Simulation summary

- nickel monoaluminide [Pm$\bar{3}$m], vacancy-mediated migration of Co, on the Al sublattice, in a pair with one Al vacancy: r2SCAN (remark: this method missed its lab check; an upper bound) E$_{a}$ for diffusion at constant c$_{v}$ 2.20 eV